diamond cubic silicon (space group #227), substitutional cobalt (Co$_\text{Si}$), charge 0, spin 1/2, about C3v symmetry, nucleus: Si with 4 Si at 2.36 to 2.38 Å, 5.92 Å from the atom with the most spin, mean of 6 alike; hybrid DFT (HSE06) (remark: not fully relaxed; may be spin-contaminated); net unpaired spin inside the atomic Voronoi polyhedron: -0.019 electrons; l = 0 projected spin population in the atom's PAW sphere: -0.001 electrons; integrated p spin density inside the atomic PAW sphere: -0.009 electrons; atomic d spin population ρ$_{d}$ (PAW sphere): -0.001 electrons